DFT results

Crystal	System	Functional	Remark	Result
a free-standing (010) film of 2 cation layers cut from monoclinic (P21/c) HfO2	bare	r2SCAN+rVV10	not checked against measurements; it may have no barrier to the lower form; only metastable	mean cation q_Bader (cation layer 1 from the surface, two-face average) 2.54 e
polar o-phase (Pca21) ZrO2 (010) film with 6 layers of metal ions and vacuum on both sides	polar axis c, with 1 NH3 taken up on each face per 27 Å² cell	r2SCAN+rVV10	not checked against measurements	mean cation q_Bader (cation layer 1 from the surface, two-face average) 2.60 e; mean cation q_Bader (cation layer 2 from the surface, two-face average) 2.67 e; mean cation q_Bader (cation layer 3 from the surface, two-face average) 2.68 e
a free-standing (-111) film of 3 cation layers cut from monoclinic (P21/c) Hf0.5Zr0.5O2	Hf and Zr in alternate planes, with 4 × (O replaced by 2 F) on each face per 44 Å² cell	r2SCAN+rVV10	not checked against measurements	mean cation q_Bader (cation layer 1 from the surface, two-face average) 2.74 e; mean cation q_Bader (cation layer 2 from the surface, two-face average) 2.67 e